Calculated properties

monoclinic ScP5 (P21/m) by r2SCAN (remark: without LO-TO splitting) => highest optical phonon frequency at Γ 511 cm-1